First-principles data

Sc$_{5}$Ni$_{2}$Si (I4/mcm)
functional: r²SCAN
states at the Fermi level per eV per atom of its element (Sc 3d): 1.04
states at the Fermi level per eV per atom of its element (Ni 3d): 0.33
states at the Fermi level per eV per atom of its element (Si 3p): 0.23

Ti$_{5}$Cr$_{7}$ (P$\bar{3}$m1)
functional: r²SCAN
states at the Fermi level per eV per atom of its element (Ti 3d): 0.69
states at the Fermi level per eV per atom of its element (Cr 3d): 0.61

VNi$_{12}$Ga$_{3}$ (P4/mmm)
functional: r²SCAN
states at the Fermi level per eV per atom of its element (V 3d): 0.34
states at the Fermi level per eV per atom of its element (Ni 3d): 0.60
states at the Fermi level per eV per atom of its element (Ga 4s): 0.059
states at the Fermi level per eV per atom of its element (Ga 4p): 0.10

SrCaPd2 (Fm-3m)
functional: r²SCAN
states at the Fermi level per eV per atom of its element (Sr 4d): 0.38
states at the Fermi level per eV per atom of its element (Ca 3d): 0.26
states at the Fermi level per eV per atom of its element (Pd 4d): 0.15

MoMnCo$_{4}$ (F$\bar{4}$3m)
functional: r²SCAN
states at the Fermi level per eV per atom of its element (Mo 4d): 1.50
states at the Fermi level per eV per atom of its element (Mn 3d): 0.48
states at the Fermi level per eV per atom of its element (Co 3d): 0.73

SrYCuSi3 (Fmmm)
functional: r²SCAN
states at the Fermi level per eV per atom of its element (Sr 4d): 0.59
states at the Fermi level per eV per atom of its element (Y 4d): 0.90
states at the Fermi level per eV per atom of its element (Cu 3d): 0.073
states at the Fermi level per eV per atom of its element (Si 3p): 0.16

Y4IrSn3 (Pmm2)
functional: r²SCAN
states at the Fermi level per eV per atom of its element (Y 4d): 0.75
states at the Fermi level per eV per atom of its element (Ir 5d): 0.47
states at the Fermi level per eV per atom of its element (Sn 5s): 0.016
states at the Fermi level per eV per atom of its element (Sn 5p): 0.40

Y$_{2}$PdAl (P4/mmm)
functional: r²SCAN
states at the Fermi level per eV per atom of its element (Y 4d): 0.58
states at the Fermi level per eV per atom of its element (Pd 4d): 0.19
states at the Fermi level per eV per atom of its element (Al 3p): 0.36

HfRu$_{2}$Zn (P4/mmm)
functional: r²SCAN
states at the Fermi level per eV per atom of its element (Hf 5d): 0.34
states at the Fermi level per eV per atom of its element (Ru 4d): 1.14
states at the Fermi level per eV per atom of its element (Zn 3d): 0.053

TiVWMo (F$\bar{4}$3m)
functional: r²SCAN
states at the Fermi level per eV per atom of its element (Ti 3d): 0.83
states at the Fermi level per eV per atom of its element (V 3d): 0.95
states at the Fermi level per eV per atom of its element (W 5d): 0.43
states at the Fermi level per eV per atom of its element (Mo 4d): 0.49

RhIr$_{2}$Zn$_{8}$ (Immm)
functional: r²SCAN
states at the Fermi level per eV per atom of its element (Rh 4d): 0.39
states at the Fermi level per eV per atom of its element (Ir 5d): 0.39
states at the Fermi level per eV per atom of its element (Zn 3d): 0.008

CuPdIrS$_{4}$ (Imma)
functional: r²SCAN
states at the Fermi level per eV per atom of its element (Cu 3d): 0.083
states at the Fermi level per eV per atom of its element (Pd 4d): 0.12
states at the Fermi level per eV per atom of its element (Ir 5d): 0.20
states at the Fermi level per eV per atom of its element (S 3p): 0.10

NbFeB$_{2}$ (Pnma)
functional: r²SCAN
states at the Fermi level per eV per atom of its element (Nb 4d): 0.30
states at the Fermi level per eV per atom of its element (Fe 3d): 0.40
states at the Fermi level per eV per atom of its element (B 2p): 0.057

SrZrPt2Ga2 (P-3m1)
functional: r²SCAN
states at the Fermi level per eV per atom of its element (Sr 4d): 0.33
states at the Fermi level per eV per atom of its element (Zr 4d): 1.02
states at the Fermi level per eV per atom of its element (Pt 5d): 0.35
states at the Fermi level per eV per atom of its element (Ga 4s): 0.016
states at the Fermi level per eV per atom of its element (Ga 4p): 0.72

LiBa5Nb4O15 (R-3m)
functional: r²SCAN
states at the Fermi level per eV per atom of its element (Ba 5d): 0.021
states at the Fermi level per eV per atom of its element (Nb 4d): 0.53
states at the Fermi level per eV per atom of its element (O 2p): 0.030

LaCeRu$_{2}$Sn$_{2}$ (Cm)
functional: r²SCAN
states at the Fermi level per eV per atom of its element (Sn 5p): 0.24

GdYAgIn (F-43m)
functional: r²SCAN
states at the Fermi level per eV per atom of its element (Gd 5d): 0.73
states at the Fermi level per eV per atom of its element (Gd 4f): 0.016
states at the Fermi level per eV per atom of its element (Y 4d): 0.73
states at the Fermi level per eV per atom of its element (Ag 4d): 0.067
states at the Fermi level per eV per atom of its element (In 5s): 0.009
states at the Fermi level per eV per atom of its element (In 5p): 0.31

CaCdGe (P$\bar{6}$2m)
functional: r²SCAN
states at the Fermi level per eV per atom of its element (Ca 3d): 0.026
states at the Fermi level per eV per atom of its element (Cd 4d): 0.002
states at the Fermi level per eV per atom of its element (Ge 4s): 0.007
states at the Fermi level per eV per atom of its element (Ge 4p): 0.055

KEu$_{2}$F$_{8}$ (C2/m)
functional: r²SCAN
states at the Fermi level per eV per atom of its element (Eu 5d): 0.008
states at the Fermi level per eV per atom of its element (Eu 4f): 3.27
states at the Fermi level per eV per atom of its element (F 2p): 0.29

InGa$_{2}$Ge$_{2}$ (I4/mmm)
functional: r²SCAN
states at the Fermi level per eV per atom of its element (In 5s): 0.091
states at the Fermi level per eV per atom of its element (In 5p): 0.30
states at the Fermi level per eV per atom of its element (Ga 4s): 0.10
states at the Fermi level per eV per atom of its element (Ga 4p): 0.21
states at the Fermi level per eV per atom of its element (Ge 4s): 0.060
states at the Fermi level per eV per atom of its element (Ge 4p): 0.20

LaMg4Zn (P-62m)
functional: r²SCAN
states at the Fermi level per eV per atom of its element (La 5d): 1.05
states at the Fermi level per eV per atom of its element (La 4f): 0.081
states at the Fermi level per eV per atom of its element (Zn 3d): 0.004

La$_{2}$Zn$_{15}$Ga$_{2}$ (R$\bar{3}$m)
functional: r²SCAN
states at the Fermi level per eV per atom of its element (La 5d): 0.51
states at the Fermi level per eV per atom of its element (La 4f): 0.11
states at the Fermi level per eV per atom of its element (Zn 3d): 0.005
states at the Fermi level per eV per atom of its element (Ga 4s): 0.038
states at the Fermi level per eV per atom of its element (Ga 4p): 0.18

Y$_{3}$NiRh$_{2}$ (P4/mmm)
functional: r²SCAN
states at the Fermi level per eV per atom of its element (Y 4d): 0.40
states at the Fermi level per eV per atom of its element (Ni 3d): 0.45
states at the Fermi level per eV per atom of its element (Rh 4d): 0.42

Ba$_{8}$Sb (I4/mmm)
functional: r²SCAN
states at the Fermi level per eV per atom of its element (Ba 5d): 0.70
states at the Fermi level per eV per atom of its element (Sb 5s): 0.015
states at the Fermi level per eV per atom of its element (Sb 5p): 0.085

LaGe$_{5}$ (Immm)
functional: r²SCAN
states at the Fermi level per eV per atom of its element (La 5d): 0.44
states at the Fermi level per eV per atom of its element (La 4f): 0.16
states at the Fermi level per eV per atom of its element (Ge 4s): 0.052
states at the Fermi level per eV per atom of its element (Ge 4p): 0.32

Hg$_{4}$Br (C2/m)
functional: r2SCAN+rVV10
states at the Fermi level per eV per atom of its element (Hg 5d): 0.011
states at the Fermi level per eV per atom of its element (Br 4p): 0.10

Dy$_{4}$Ni$_{2}$InGe$_{4}$ (C2/m)
functional: r²SCAN
states at the Fermi level per eV per atom of its element (Dy 5d): 0.35
states at the Fermi level per eV per atom of its element (Ni 3d): 0.39
states at the Fermi level per eV per atom of its element (In 5s): 0.013
states at the Fermi level per eV per atom of its element (In 5p): 0.16
states at the Fermi level per eV per atom of its element (Ge 4s): 0.012
states at the Fermi level per eV per atom of its element (Ge 4p): 0.16

Nb5W2 (I4/mmm)
functional: r²SCAN
states at the Fermi level per eV per atom of its element (Nb 4d): 0.97
states at the Fermi level per eV per atom of its element (W 5d): 0.47

ZrTa (P4/nmm)
functional: r²SCAN
states at the Fermi level per eV per atom of its element (Zr 4d): 1.24
states at the Fermi level per eV per atom of its element (Ta 5d): 0.87

Cu$_{2}$Au$_{6}$Zn (P4$_{2}$/mnm)
functional: r²SCAN
states at the Fermi level per eV per atom of its element (Cu 3d): 0.13
states at the Fermi level per eV per atom of its element (Au 5d): 0.092
states at the Fermi level per eV per atom of its element (Zn 3d): 0.006

LaHfPt (P4/nmm)
functional: r²SCAN
states at the Fermi level per eV per atom of its element (La 5d): 0.82
states at the Fermi level per eV per atom of its element (La 4f): 0.090
states at the Fermi level per eV per atom of its element (Hf 5d): 0.70
states at the Fermi level per eV per atom of its element (Pt 5d): 0.12

In4Ga5Bi (Pmmn)
functional: r²SCAN
states at the Fermi level per eV per atom of its element (In 5s): 0.094
states at the Fermi level per eV per atom of its element (In 5p): 0.25
states at the Fermi level per eV per atom of its element (Ga 4s): 0.073
states at the Fermi level per eV per atom of its element (Ga 4p): 0.27
states at the Fermi level per eV per atom of its element (Bi 6s): 0.042
states at the Fermi level per eV per atom of its element (Bi 6p): 0.46